Calculated properties

compound & space group & system & functional & remark & result \\
\hline
monoclinic ZrO2 & P21/c & N on O's site next to Si on Zr's site, charge 0, spin 1/2, on the O site with 4 Zr at a mean 2.21 Å, about C1 symmetry, nucleus: Zr with 6 O at 2.00 to 2.27 Å and 1 N at 2.86 Å, 2.86 Å from the atom with the most spin & r2SCAN on HSE06 geometries & this charge is never the stable one & quadrupolar coupling constant of ⁹¹Zr -54.7 MHz; Voronoi atomic spin population ρ 0.003 electrons \\
HfZrO$_{4}$ & Pc & complex formed by a carbon substitutional on oxygen and a gallium substitutional on hafnium, polar orthorhombic phase, Hf and Zr in alternate (001) planes, charge 0, spin 1/2, on the O site with 2 Hf and 1 Zr at a mean 2.11 Å, about C1 symmetry, nucleus: Zr with 7 O at 2.08 to 2.24 Å, 3.1 Å from the atom with the most spin & HSE06 hybrid DFT & this charge is never the stable one & quadrupolar coupling constant of ⁹¹Zr -34.5 MHz; EFG asymmetry (V$_{xx}$ − V$_{yy}$)/V$_{zz}$ 0.76; Voronoi atomic spin population ρ 0.010 electrons; PAW-sphere s spin population of the atom 0.002 electrons; PAW-sphere p spin population of the atom 0.001 electrons; d-projected spin magnetization within the atom's PAW sphere 0.007 electrons \\